Computed values

Within GGA-PBEsol, a (010)-cut slab of MnPdTe4 (about 8 Å thick ({11-20} on the underlying hexagonal axes)) is found to have a calculated E_gap of 0.00 eV.
Within evGW0@r2SCAN, ordered In0.375Ga0.125Al0.5Sb (space group Pm) is found to have a calculated E_gap of 1.12 eV.
CdO3Sn (space group R3c) was studied in r2SCAN+D3(BJ)-ATM (remark: doubtful: it includes the strain energy of another functional's geometry), where its formation energy equals -1.67 eV per atom.
Within GGA-PBEsol, a (110) slab of InNbTi2 (space group P4/mmm) (4.7 Å film) is found to have a near-Fermi-level density of states (DOS, window half-width ≈ 0.2 eV) of 1.414 states/eV per atom.
The (100) surface of RbAuS2 (space group Cmcm) (11.4 Å film) was studied in GGA-PBEsol, where its γ_surf equals 0.17 J/m^2.
Within WC, Ta2WMo (space group F-43m) is found to have a near-Fermi-level density of states (DOS, window half-width ≈ 0.4 eV) of 0.727 states/eV per atom.
ordered Al0.625In0.25Ga0.125Sb0.5As0.5 (space group P1) was studied in GGA-PBEsol, where its volume equals 27.7 A^3/atom.
Within optB88-vdW, a neutral missing In atom (v_In) (site 1 of 4) in AsGaIn2P2 (space group Cm) (36-atom cell) (remark: doubtful: the moment doesn't fit the electron count, so bands are partly filled on this k-mesh) is found to have a net spin magnetisation per cell of 1.166 μB and a maximum local spin moment of 0.223 μB.
Within DFT-LDA, an ultrathin sheet of S4Se2Sn3 (remark: doubtful) is found to have a VBM depth below vacuum of 6.50 eV.
Within HISS, Cl incorporated on the O sublattice (Cl_O) (site 2 of 4) in CaGe2MnO7 (space group C2) (1 in 21) is found to have a calculated maximum gap around the Fermi energy of 3.395 eV, a calculated gap between the highest occupied and lowest unoccupied levels of 3.395 eV, a net spin magnetisation per cell of 10 μB and a maximum local spin moment of 3.387 μB.
Within r²SCAN, RhSi3Y2 (space group P6_3/mmc) is found to have a formation energy of -1.01 eV per atom.
Nb4PtTa5 (space group P4/mmm) was studied in PET-OMat-S (machine-learned potential), where its lowest ω_opt(Γ) (< 0 if imaginary) equals 32.13 cm^-1.